DFT results

We ran rev-vdW-DF2 on CH₃O adsorbed on Rh(111) with a precoverage of 3.0 PF₃ nm⁻² (surface cell area 1.01 nm²) and found that its smallest bond length between O of the adsorbate and Rh of the surface is 2.10 Å, its internal C-H bond length of the adsorbate is 1.10 Å and its internal C-O bond length of the adsorbate is 1.44 Å.